* TiCo₄Al₃ in I4/mmm, No. 139: DFT-r2SCAN product of resistivity and electron mean free path along the least favourable axis 380 ×10⁻¹⁶ Ω m²
* Sc₂Pt₉In in P4/mmm, No. 123: DFT-r2SCAN product of resistivity and electron mean free path along the least favourable axis 14.5 ×10⁻¹⁶ Ω m²
* Sr2Zn4InAl3 in P-4m2: DFT-r2SCAN product of resistivity and electron mean free path along the least favourable axis 15.2 ×10⁻¹⁶ Ω m²
* Y₄PtTe₂S in P2/m, No. 10: r²SCAN+rVV10 product of resistivity and electron mean free path along the least favourable axis 43.1 ×10⁻¹⁶ Ω m²
* Pd₄Cu₅Au₂ in C2/m, No. 12: DFT-r2SCAN product of resistivity and electron mean free path along the least favourable axis 13.4 ×10⁻¹⁶ Ω m²
* CoPt₂ in P3̄m1, No. 164: DFT-r2SCAN product of resistivity and electron mean free path along the least favourable axis 40.7 ×10⁻¹⁶ Ω m²
* CrPt₂Cu in P4/mmm, No. 123: DFT-r2SCAN product of resistivity and electron mean free path along the least favourable axis 12.9 ×10⁻¹⁶ Ω m², current spin polarisation P 40 %
* MgNi₅Al₆ in Cmmm, No. 65: DFT-r2SCAN product of resistivity and electron mean free path along the least favourable axis 13.9 ×10⁻¹⁶ Ω m²
* Co₅Cr₃O₁₆ in Cm, No. 8: r²SCAN+U product of resistivity and electron mean free path along the least favourable axis 513 ×10⁻¹⁶ Ω m², current spin polarisation P 100 %
* Pd₃Ag₄Bi in I4/mmm, No. 139: DFT-r2SCAN product of resistivity and electron mean free path along the least favourable axis 16.1 ×10⁻¹⁶ Ω m²
* BaNiGa in C2/m, No. 12: r²SCAN+rVV10 product of resistivity and electron mean free path along the least favourable axis 83.1 ×10⁻¹⁶ Ω m²
* NbW₂MoS₈ in Pmm2, No. 25: r²SCAN+rVV10 product of resistivity and electron mean free path along the least favourable axis 246 ×10⁻¹⁶ Ω m²
* LaZnIn3 in I-4m2: DFT-r2SCAN product of resistivity and electron mean free path along the least favourable axis 37.8 ×10⁻¹⁶ Ω m²
* MoFe₅Pt₆ in Immm, No. 71: DFT-r2SCAN product of resistivity and electron mean free path along the least favourable axis 15.7 ×10⁻¹⁶ Ω m², current spin polarisation P 2 %
* Ba₃Ti₂NbO₉ in P3̄m1, No. 164: r²SCAN+U product of resistivity and electron mean free path along the least favourable axis 262 ×10⁻¹⁶ Ω m²
* La₆Ni₂Al in Immm, No. 71: DFT-r2SCAN product of resistivity and electron mean free path along the least favourable axis 36.3 ×10⁻¹⁶ Ω m²
* RhPd3Sn2 in Pmc21: DFT-r2SCAN product of resistivity and electron mean free path along the least favourable axis 41.4 ×10⁻¹⁶ Ω m²
* Zr₂AgAl in I4/mmm, No. 139: DFT-r2SCAN product of resistivity and electron mean free path along the least favourable axis 17.0 ×10⁻¹⁶ Ω m²
* PtSi in P4/nmm: DFT-r2SCAN product of resistivity and electron mean free path along the least favourable axis 25.5 ×10⁻¹⁶ Ω m²
* Y₂MnB₆ in Pbam, No. 55: DFT-r2SCAN product of resistivity and electron mean free path along the least favourable axis 74.1 ×10⁻¹⁶ Ω m²
* SrLa3Al8 in R3m: DFT-r2SCAN product of resistivity and electron mean free path along the least favourable axis 20.9 ×10⁻¹⁶ Ω m²
* Rb₃Y₂ThS₆ in C2/m, No. 12: r²SCAN+rVV10 product of resistivity and electron mean free path along the least favourable axis 54.0 ×10⁻¹⁶ Ω m²
* Cs₂AgAu in Amm2, No. 38: DFT-r2SCAN product of resistivity and electron mean free path along the least favourable axis 776 ×10⁻¹⁶ Ω m²
* La₂Au₄Ga₃Ge in P4̄m2, No. 115: DFT-r2SCAN product of resistivity and electron mean free path along the least favourable axis 24.2 ×10⁻¹⁶ Ω m²